Sn2CuSb3 (R3m) (element: Sn) was studied in r2SCAN+rVV10, where its ¹¹⁹Sn ΔδIS (max − min over sites) equals 0.07 mm/s and its ¹¹⁹Sn quadrupole splitting equals 0.19 mm/s.